Calculated properties

revPBE run on W2VN3 (space group Immm), in the Nb2VN3 lattice finished: density of states within about 0.2 eV of the Fermi level = 0.692 states/eV per atom, spin polarisation near the Fermi level = 43.97 %, largest spin moment on one atom = 1.642 μB
PBE run on Te (space group Pm-3m), under biaxial strain of +0.75% in the (110) plane finished: density of states within about 0.2 eV of the Fermi level = 0.596 states/eV per atom, energy relative to the unstrained cell = 0.924 meV/atom, mean in-plane stress, positive in tension = 0.462 GPa
LDA run on CuSnO2 (space group P4mm) (remark: doubtful: it relaxed to a cell whose proportions differ from the given one's by over 8%) finished: density of states within about 0.2 eV of the Fermi level = 0.447 states/eV per atom, mean Fermi velocity = 3.450 10⁵ m/s
RPBE run on hexagonal TaSi2 finished: density of states within about 0.2 eV of the Fermi level = 0.366 states/eV per atom
LDA run on PdAgCu2 (space group P4/mmm) finished: density of states within about 0.2 eV of the Fermi level = 0.288 states/eV per atom, mean Fermi velocity = 8.277 10⁵ m/s
PBE+D3(BJ) run on 1T-VTe2 (space group P-3m1) finished: density of states within about 0.2 eV of the Fermi level = 0.672 states/eV per atom, mean Fermi velocity = 3.205 10⁵ m/s, spin polarisation near the Fermi level = 3.34 %, largest spin moment on one atom = 0.759 μB, Drude plasma energy (mean over directions) = 3.075 eV, Drude plasma energy (in the basal plane) = 3.494 eV
LDA run on Pd3Ni3GeSi2 (space group P-6), at 12 GPa finished: density of states within about 0.2 eV of the Fermi level = 0.231 states/eV per atom
vdW-DF-C09 run on NbWN2Cl2 (space group Cm) finished: density of states within about 0.2 eV of the Fermi level = 0.300 states/eV per atom